Computed values

When cubic indium bismuthide (InBi) (F-43m, #216) is calculated with the relaxation of a second structure type (r²SCAN+rVV10), the DFT band gap in the rock-salt structure is 0.00 eV.

When wurtzite InP (P63mc) is calculated with the relaxation of a second structure type (r²SCAN+rVV10), the DFT band gap in the rock-salt structure is 0.00 eV.